Task: estimate the MS1 result for Ir3Rh3Pt2Al8 (space group C2/m, monoclinic) (remark: doubtful: it includes the strain energy of another functional's geometry).
Answer: formation energy from the elements -1.09 eV atom⁻¹

Task: estimate the SevenNet-0 (machine-learned potential) result for Ta2Co9Ni (space group P4/mmm, tetragonal) (remark: without LO-TO splitting).
Answer: highest-frequency Γ mode without LO–TO splitting 247 1/cm

Q: What does HSE06 hybrid DFT give for Ir4MgZnHf2 (space group I4/mmm, tetragonal) (same cell size and shape as Ir4MgZnAl2)?
A: The calculated E_gap is 0.00 eV.

Q: What does TM give for Rh8Co (space group I4/mmm, tetragonal) (at 8 gigapascals)?
A: The net spin moment is 0.14 μB/atom.

Task: estimate the HSE06 hybrid DFT result for CdZn3Se2Te2 (space group R3m, rhombohedral).
Answer: a-axis lattice constant 4.268 Å, unit-cell edge length c 41.82 Å, density 5.449 g/cm^3 and average distance from each atom to its closest neighbor 2.552 Å

Q: What does DFT (PBEsol) give for ScInN2 (space group P3m1, trigonal) (-3.6% [0001] uniaxial strain, lateral dimensions fixed)?
A: The CBM effective mass is 0.18 m_0.

Task: estimate the r2SCAN meta-GGA result for Y3Ir (space group Cmcm, orthorhombic) (same cell size and shape as Y3Ni).
Answer: average distance from each atom to its closest neighbor 2.806 Å and avg. NN distance at the Ir site (6 neighbors) 2.817 Å

Q: What does vdW-DF give for NiRuAl3 (space group Cmmm, orthorhombic)?
A: The density of states within about 0.4 eV of the Fermi energy is 0.451 states/eV per atom.